At the r2SCAN+D3(BJ) level, a neutral Al vacancy (site 2 of 5) in Al5P3As2 (Cm) (30-atom cell, from the pure elements) (remark: doubtful: it includes the strain energy of another functional's geometry) shows an E$_{form}$ of 4.81 eV.
At the DFT-PBEsol level, a neutral Mg vacancy defect in Li$_{11}$Mg (P-6m2, No. 187) (48-atom cell, Li-rich) shows an E$_{form}$ of 0.70 eV.